Computed values

lanthanum rhodium palladium phosphide La2RhPdP2 [P-6m2]
functional: r2SCAN meta-GGA
σ_abs/V for a small spherical nanoparticle in water at λ = 400–700 nm: 16 μm²/μm³
σ_abs/V for a small spherical nanoparticle in water at λ = 700–1350 nm: 7.5 μm²/μm³

scandium ruthenium germanide Sc2RuGe2 [P4/mbm]
functional: r2SCAN meta-GGA
σ_abs/V for a small spherical nanoparticle in water at λ = 400–700 nm: 13 μm²/μm³
σ_abs/V for a small spherical nanoparticle in water at λ = 700–1350 nm: 6.0 μm²/μm³

La-Pd-Ag-Ga compound La2Pd4AgGa3 [P-4m2]
functional: r2SCAN meta-GGA
σ_abs/V for a small spherical nanoparticle in water at λ = 400–700 nm: 26 μm²/μm³
σ_abs/V for a small spherical nanoparticle in water at λ = 700–1350 nm: 5.4 μm²/μm³

Fe-Rh-Pd compound FeRhPd6 [P4/mmm]
functional: r2SCAN meta-GGA
σ_abs/V for a small spherical nanoparticle in water at λ = 400–700 nm: 12 μm²/μm³
σ_abs/V for a small spherical nanoparticle in water at λ = 700–1350 nm: 3.2 μm²/μm³

Sr-Cu-Ga-Al compound SrCu2GaAl [P4/nmm]
functional: r2SCAN meta-GGA
σ_abs/V for a small spherical nanoparticle in water at λ = 400–700 nm: 30 μm²/μm³
σ_abs/V for a small spherical nanoparticle in water at λ = 700–1350 nm: 3.6 μm²/μm³

Sc-Mg-Zr-Al compound ScMgZrAl [F-43m]
functional: r2SCAN meta-GGA
σ_abs/V for a small spherical nanoparticle in water at λ = 400–700 nm: 16 μm²/μm³
σ_abs/V for a small spherical nanoparticle in water at λ = 700–1350 nm: 4.5 μm²/μm³

Sc-Pd-Zn compound Sc3Pd2Zn [P4/mmm]
functional: r2SCAN meta-GGA
σ_abs/V for a small spherical nanoparticle in water at λ = 400–700 nm: 28 μm²/μm³
σ_abs/V for a small spherical nanoparticle in water at λ = 700–1350 nm: 6.8 μm²/μm³

nickel platinum selenide Ni2PtSe4 [P-1]
functional: r2SCAN meta-GGA
σ_abs/V for a small spherical nanoparticle in water at λ = 400–700 nm: 21 μm²/μm³
σ_abs/V for a small spherical nanoparticle in water at λ = 700–1350 nm: 5.8 μm²/μm³

CuSbF6 [P-31c]
functional: r2SCAN meta-GGA
σ_abs/V for a small spherical nanoparticle in water at λ = 400–700 nm: 12 μm²/μm³
σ_abs/V for a small spherical nanoparticle in water at λ = 700–1350 nm: 16 μm²/μm³

Sc-Co-Ga compound Sc2CoGa8 [P4/mmm]
functional: r2SCAN meta-GGA
σ_abs/V for a small spherical nanoparticle in water at λ = 400–700 nm: 10 μm²/μm³
σ_abs/V for a small spherical nanoparticle in water at λ = 700–1350 nm: 4.1 μm²/μm³

cobalt gallium germanide CoGaGe2 [Cmcm]
functional: r2SCAN meta-GGA
σ_abs/V for a small spherical nanoparticle in water at λ = 400–700 nm: 7.5 μm²/μm³
σ_abs/V for a small spherical nanoparticle in water at λ = 700–1350 nm: 3.1 μm²/μm³

Rb3Cu8S6 [C2/m]
functional: r2SCAN meta-GGA
σ_abs/V for a small spherical nanoparticle in water at λ = 400–700 nm: 5.7 μm²/μm³
σ_abs/V for a small spherical nanoparticle in water at λ = 700–1350 nm: 2.6 μm²/μm³

nickel indium antimonide Ni4InSb12 [Im-3]
functional: r2SCAN meta-GGA
σ_abs/V for a small spherical nanoparticle in water at λ = 400–700 nm: 10 μm²/μm³
σ_abs/V for a small spherical nanoparticle in water at λ = 700–1350 nm: 4.3 μm²/μm³

WFe2Pt [I-4m2]
functional: r2SCAN meta-GGA
σ_abs/V for a small spherical nanoparticle in water at λ = 400–700 nm: 7.9 μm²/μm³
σ_abs/V for a small spherical nanoparticle in water at λ = 700–1350 nm: 3.9 μm²/μm³

silver hafnium telluride Ag3HfTe4 [P-43m]
functional: r2SCAN+rVV10
σ_abs/V for a small spherical nanoparticle in water at λ = 400–700 nm: 2.9 μm²/μm³
σ_abs/V for a small spherical nanoparticle in water at λ = 700–1350 nm: 8.2 μm²/μm³

Cu3TeS4 [Pmn21]
functional: r2SCAN meta-GGA
σ_abs/V for a small spherical nanoparticle in water at λ = 400–700 nm: 22 μm²/μm³
σ_abs/V for a small spherical nanoparticle in water at λ = 700–1350 nm: 4.8 μm²/μm³

titanium palladium antimonide Ti10PdSb5 [I422]
functional: r2SCAN meta-GGA
σ_abs/V for a small spherical nanoparticle in water at λ = 400–700 nm: 16 μm²/μm³
σ_abs/V for a small spherical nanoparticle in water at λ = 700–1350 nm: 6.0 μm²/μm³

Ca2Pd4InGe3 [P-4m2]
functional: r2SCAN meta-GGA
σ_abs/V for a small spherical nanoparticle in water at λ = 400–700 nm: 35 μm²/μm³
σ_abs/V for a small spherical nanoparticle in water at λ = 700–1350 nm: 4.9 μm²/μm³

Sr2Ir4GaSi3 [P-4m2]
functional: r2SCAN meta-GGA
σ_abs/V for a small spherical nanoparticle in water at λ = 400–700 nm: 18 μm²/μm³
σ_abs/V for a small spherical nanoparticle in water at λ = 700–1350 nm: 5.7 μm²/μm³

zirconium platinum carbide Zr3PtC [Imma]
functional: r2SCAN meta-GGA
σ_abs/V for a small spherical nanoparticle in water at λ = 400–700 nm: 15 μm²/μm³
σ_abs/V for a small spherical nanoparticle in water at λ = 700–1350 nm: 5.0 μm²/μm³

hafnium zirconium gold antimonide Hf3Zr3AuSb2 [P-62m]
functional: r2SCAN meta-GGA
σ_abs/V for a small spherical nanoparticle in water at λ = 400–700 nm: 15 μm²/μm³
σ_abs/V for a small spherical nanoparticle in water at λ = 700–1350 nm: 4.3 μm²/μm³

barium aluminum germanide Ba3Al2Ge4 [C2/m]
functional: r2SCAN meta-GGA
σ_abs/V for a small spherical nanoparticle in water at λ = 400–700 nm: 13 μm²/μm³
σ_abs/V for a small spherical nanoparticle in water at λ = 700–1350 nm: 3.9 μm²/μm³

tantalum niobium carbide TaNb5C4 [C2/m]
functional: r2SCAN meta-GGA
σ_abs/V for a small spherical nanoparticle in water at λ = 400–700 nm: 12 μm²/μm³
σ_abs/V for a small spherical nanoparticle in water at λ = 700–1350 nm: 4.4 μm²/μm³

Hf-Zr-Ir-Pd compound HfZrIrPd [F-43m]
functional: r2SCAN meta-GGA
σ_abs/V for a small spherical nanoparticle in water at λ = 400–700 nm: 24 μm²/μm³
σ_abs/V for a small spherical nanoparticle in water at λ = 700–1350 nm: 4.6 μm²/μm³